Calculated properties

When Cd4Pb3S6Se (R3m) is calculated with PET-MAD-S 1.6 (machine-learned potential), the volume is 29 Å³/atom.
When Nb2V2C3N (R-3m) is calculated with PET-MAD-S 1.6 (machine-learned potential), the bulk modulus is 250 GPa.